First-principles data

When RbPaI2Br8 (P-1, No. 2) is calculated with r²SCAN+rVV10, the electric field gradient Vzz at I is 167 ×10²¹ V/m², the asymmetry parameter η of the I EFG tensor is 0.06, the I quadrupolar coupling constant CQ (absolute value) is 2773 MHz and the highest nuclear quadrupole resonance frequency of iodine is 831 MHz. We ran DFT (r2SCAN) on PuFeC2 (P4/nmm, No. 129) and found that its electric field gradient Vzz at Fe is 1.66 ×10²¹ V/m² and its asymmetry parameter η of the Fe EFG tensor is 0.81.